First-principles data

crystal, system, method, remark, result
N on O's site near the interface of amorphous SiO2 on amorphous InGaZnO4, "5.5 Å into the amorphous SiO2 from interface 1, at a site bonded to 2 Si", DFT (r2SCAN), one site in one model; not converged with the cell's size; the same calculation in HSE06 missed its lab check, +2/0 CTL referenced to the VBM of amorphous InGaZnO4 0.38 eV
O interstitial near the amorphous HfO2/amorphous InGaZnO4 interface, "3.8 Å into the amorphous HfO2 from interface 1, bonded to 3 Hf at charge +2, bonded to 1 Ga + 2 Hf + 1 In at charge -2", TASK, one site in one model; a metastable level in HSE06; the defect moves or rebonds away from this site; its depth differs with its charge; the same calculation in HSE06 missed its lab check, -1/-2 CTL referenced to the VBM of amorphous InGaZnO4 0.30 eV
V_O+NH near the interface of amorphous Al2O3 on amorphous InGaZnO4, 1.5 Å into the amorphous InGaZnO4 from interface 1, hybrid DFT (HSE06), one site in one model; the glass itself may hold the carrier; the passivant doesn't stay bonded at the defect; includes a wider rearrangement of the stack; an unsure charge correction; this method missed its lab check, +5/+2 CTL referenced to the VBM of amorphous InGaZnO4 1.75 eV